Calculated properties

Task: estimate the RPBE on rescaled r2SCAN geometries result for I trapped at a vacancy of C in TiC (Fm-3m) (remark: not checked against measurements; the small cell strains the interstitial, raising its energy; the small cell strains the trapped impurity, raising its energy).
Answer: log10 of the vacancies per host atom needed to trap half of the I (100 °C) -43.9, log10 of the vacancies per host atom needed to trap half of the I (400 °C) -23.8 and log10 of the vacancies per host atom needed to trap half of the I (800 °C) -14.5